Calculated properties

ordered In0.5Ga0.5AlO3 in R3, #146; HSE06@PBE; calculated E_gap: 4.76 eV